Formula	Symmetry	Case	Method	Remark	Result
MgCdZn2S4	I-42m	-	HSE06	-	unit-cell parameter a 5.575 angstrom; c-axis length 11.28 angstrom; ρ_calc 3.748 g cm⁻³; avg. NN distance r_NN 2.396 angstrom; d_min(S–first shell) 2.367 angstrom; longest S bond length in the first coordination shell 2.532 angstrom
In4SSe5	C2/m	-	HSE06	doubtful: it includes the strain energy of another functional's geometry	formation enthalpy -0.54 eV/atom
ordered MgS0.6Se0.4	No. 8	-	PBE0	-	calculated lowest direct band-gap energy E_dir 4.640 eV
Sr2MnZnO2SeS	No. 156	-	HSE06	-	calculated energy band gap 2.11 eV
MnNi3Co	No. 107	-	r2SCAN	doubtful: the cells may be in different spin or electronic states, so their differences needn't come from the stated change	net magnetization 1.57 μB per atom
YAu2Cu3O6	No. 12	constrained to the YBi2Cu3O6 lattice	r2SCAN	-	density of states within about 0.4 eV of the Fermi energy 0.588 states/eV per atom
LiUFe4Sb4	Cmmm	-	HSE06	-	net magnetization 1.32 μB per atom
ordered Hf0.5Zr0.5O2	No. 59	-	PBEsol	-	formation enthalpy -3.59 eV/atom
Ni5Cu	No. 187	+1.5% (0001) biaxial strain, out-of-plane dimension fixed	PBEsol	-	net magnetization 0.48 μB per atom
AgCN	No. 160	+1% (11-20) biaxial strain, out-of-plane dimension fixed	evGW0@r2SCAN	-	calculated lowest direct band-gap energy E_dir 6.688 eV
Co2HfGe2	No. 139	-	PBEsol	-	calculated energy band gap 0.00 eV
Kr	No. 194	uniaxially strained by +1% along [1-100]	rVV10	without LO-TO splitting	highest phonon wavenumber at q = 0 (without LO–TO splitting) 65 cm-1